DFT results

Crystal & Symmetry & Case & Functional & Maximum atom-resolved spin moment [μB] \\
\hline
CaPbTi2O6 & Amm2 & neutral Ti interstitial, 40-atom cell & r2SCAN & 0.751 \\
Rb2VF2Br4 & I4/mmm & - & HSE06 & 0.754 \\